Q: What does r²SCAN give for NbSn [P2<sub>1</sub>3]?
A: The atomic volume is 20 Å³/atom.

Q: What does r2SCAN shifted to the HSE06 gap give for La<sub>6</sub>ReO<sub>12</sub> [R-3]?
A: The n(E ⊥ c) at 589 nm is 2.14 and the c-axis refractive index at 589 nm is 2.09.

Task: estimate the r²SCAN result for LaIrAs [I4<sub>1</sub>md].
Answer: elastic shear modulus 35.5 GPa, modulus of elasticity in tension 97.3 GPa, negative ratio of transverse to axial strain 0.37, crystal density 10.1 g/cm^3, K 122 GPa and A<sub>U</sub> 0.15

Q: What does r²SCAN give for BaAg<sub>2</sub>PdF<sub>6</sub> [C2/m]?
A: The m<sub>e</sub>* is 3.00 mₑ.

Q: What does r²SCAN give for Sc6RhGa5 [Cmmm]?
A: The real part of the dielectric constant at a wavelength of 633 nm is 0.91 and the optical dielectric constant (imaginary part, 633 nm) is 21.

Q: What does HSE06 give for LiAg<sub>4</sub>F<sub>7</sub> [P1]?
A: The maximum absolute local magnetic moment on Ag (atomic-sphere integration) is 0.57 μB and the maximum absolute local magnetic moment on F (atomic-sphere integration) is 0.12 μB.

Task: estimate the r2SCAN+U result for Mo<sub>2</sub>(PO<sub>4</sub>)<sub>3</sub> [P-1].
Answer: ΔE<sub>hull</sub> 14 meV/atom and crystal density 3.36 g/cm^3

Task: estimate the r²SCAN result for HfGa<sub>2</sub> [Imma].
Answer: electron occupation of the 5d subshell per hafnium atom 3.2, barycentre of the filled part of the Hf 5d band referenced to the Fermi energy -2.57 eV, electron occupation of the 4s subshell per gallium atom 0.9, barycentre of the filled part of the Ga 4s band referenced to the Fermi energy -7.82 eV, electron occupation of the 4p subshell per gallium atom 2.2 and barycentre of the filled part of the Ga 4p band referenced to the Fermi energy -4.22 eV

Task: estimate the HSE06 result for CeY<sub>2</sub>In<sub>3</sub>Te<sub>6</sub> [C2/m].
Answer: theoretical smallest direct band-gap energy E<sub>g</sub>,dir 1.12 eV

Task: estimate the r²SCAN result for celsian-type BaAl<sub>2</sub>Ge<sub>2</sub>O<sub>8</sub>.
Answer: conduction-band effective mass at 6° from [101] 0.45 mₑ and electron mass transverse to that direction 0.46 mₑ

Q: What does r²SCAN give for CrV<sub>3</sub>S<sub>6</sub> [P1]?
A: The minimum V–S interatomic distance is 2.34 Å and the minimum Cr–S interatomic distance is 2.37 Å.

Q: What does r²SCAN give for Co<sub>2</sub>AlSi [P4/mmm]?
A: The elastic shear modulus is 120 GPa, the modulus of elasticity in tension is 304 GPa, the negative ratio of transverse to axial strain is 0.26, the crystal density is 6.59 g/cm^3, the K is 213 GPa and the A<sub>U</sub> is 0.30.